Computed values

Formula; Space group; Theory; Mass density [g/cm3]; Energy relative to competing phases [meV atom⁻¹]; Cohesive energy (E_coh) [eV atom⁻¹]; D(E_F) [per eV per atom]
tetragonal radium scandium oxide (RaSc2O2); I4/mmm; r2SCAN+rVV10; 4.67; 193; 5.58; 0.29